First-principles data

r²SCAN run on ordered Mg0.5Hg0.5As2 (C2) finished: crystal density = 5.77 g/cm^3, E_coh per atom = 2.46 eV per atom
r²SCAN run on Ir4Cu intermetallic (P-3m1) finished: V/N = 13.8 A^3/atom
r²SCAN run on CrZr15O6N18 (R3), neutral N vacancy finished: change in total cell magnetization due to one vacancy = 3 μ_B
r²SCAN run on CuAg2AsS4 (Pmn2_1) finished: V/N = 20.9 A^3/atom